Mg₂Zr₃H₁₀ (#166) was studied in PBEsol, where its theoretical density equals 4.16 g/cc, its decomposition energy (negative if stable) equals 22 meV atom⁻¹ and its DOS(EF) equals 0.13 per eV per atom.
Within r2SCAN, Ti₃C₂O₂ (#166) is found to have a theoretical density of 4.37 g/cc, a crystal binding energy relative to isolated atoms of 6.87 eV atom⁻¹ and a DOS(EF) of 0.105 per eV per atom.
Within r2SCAN, LiTa₂AsTe₂ (#194) is found to have a theoretical density of 9.31 g/cc, a decomposition energy (negative if stable) of 99 meV atom⁻¹, a crystal binding energy relative to isolated atoms of 4.74 eV atom⁻¹ and a DOS(EF) of 0.12 per eV per atom.
TiZn₂Sn (#123) was studied in r2SCAN, where its theoretical density equals 7.46 g/cc, its decomposition energy (negative if stable) equals 31 meV atom⁻¹, its crystal binding energy relative to isolated atoms equals 2.93 eV atom⁻¹ and its DOS(EF) equals 0.30 per eV per atom.